First-principles data

## AgNCO in P-1
PBEsol+D3(BJ) results
energy relative to the Cmcm order: 6.392 meV/atom